Computed values

Si dangling bond (backed by three O) with added H near the interface of SiO2 on Si(001) under 1.5% biaxial compression, 3.3 Å into the a-SiO₂ from interface 2 by DFT-r2SCAN (remark: one site in one model; a lower structure may be missing; the same calculation in HSE06 missed its lab check) => E_b,H (positive if bound) w.r.t. interstitial H 5.6 Å into amorphous SiO₂ at E_F = E_V(Si) 2.79 eV, hydrogen binding energy relative to the interstitial 5.6 Å inside amorphous SiO₂, with the Fermi level at the middle of the Si band gap (positive if bound) 3.08 eV, H binding energy (positive if bound) relative to interstitial H 5.6 Å into amorphous SiO₂, Fermi level at the CBM of Si 3.37 eV